Calculated properties

HfAl3 (#139), free-standing (101) nanofilm (thickness 2.96 nm), D022 structure, 33 atomic layers, both faces Al-terminated and cut 0.90 Å above the next Al layer, 300 K, current along [010]
functional: RPBE on rescaled r²SCAN geometries
remark: not checked against measurements; partly reconstructed from the ideal cut
G_ball/W: 15.9 G₀/nm
G_ballistic/A: 0.410 ×10¹⁵ S/m²
bulk-normalized ballistic conductance per area: 0.804
σ/σ_bulk (same constant τ): 0.678

H diffusion along the Σ3 (112)[1-10] symmetric tilt grain boundary in bcc Nb
functional: r²SCAN
remark: this method missed its lab check
relative stability of substitutional H (energy above the lowest-energy H state there): 2.24 eV
energy of interstitial H above the most favourable H configuration there: 0.00 eV

(0001) face of β-Si3N4 bearing 6.0 NH2 and 6.0 NH per 100 Å², reaction N-Zr(NEtMe)3* + N2H4 → N-Zr(NEtMe)2(NHNH2)* + HNEtMe (co-reactant's ligand exchange; following N-H* + Zr(NEtMe)4 → N-Zr(NEtMe)3* + HNEtMe; the grafted Zr is bonded to one NH and one NH2 of the surface), 1.50 nm² cell
functional: r²SCAN+rVV10
TS bond length of the new H-N bond: 1.26 Å
TS bond length of the new Zr-N bond: 2.40 Å
TS bond length of the scissile N-H bond: 1.32 Å
TS bond length of the scissile Zr-N bond: 2.37 Å
lower bound for the imaginary frequency ν‡ at the saddle point: 1013 1/cm

wurtzite GaN (P63mc), Zn on Ga's site next to interstitial F, charge -1, Cs symmetry, local vibrational mode: the 2nd highest of 6, mostly of atoms other than the defect's F
functional: r²SCAN
remark: may lie within the host's longitudinal optical band
proportion of the vibrational mode's kinetic energy carried by an N neighbour 2.48 Å away from the F of the defect (greater share of 2 such neighbours): 0.32
fraction of the mode's kinetic energy on an N atom 2.48 Å from the defect's F (smaller fraction of 2 such atoms): 0.17
proportion of the vibrational mode's kinetic energy carried by an N neighbour 2.40 Å away from the F of the defect (greater share of 2 such neighbours): 0.12
fraction of the mode's kinetic energy on an N atom 2.40 Å from the defect's F (smaller fraction of 2 such atoms): 0.10
normalized kinetic energy distribution (KED) weight in the mode for a neighboring N atom 2.70 Å away from the defect's F: 0.02